HSE06 (partly with r²SCAN force constants) + T-matrix and Boltzmann transport gives Ti on Si's site in 3C-SiC (space group F-43m) (neutral, 1e20 defects/cm³) (remark: the same calculation in r2SCAN missed its lab check; may not be converged in the phonon mesh; from a small supercell, whose images affect the defect strongly) a thermal conductivity (lattice part, 200 K) of 442 W/mK, a thermal conductivity (lattice part, 400 K) of 221 W/mK and a thermal conductivity (lattice part, 600 K) of 152 W/mK.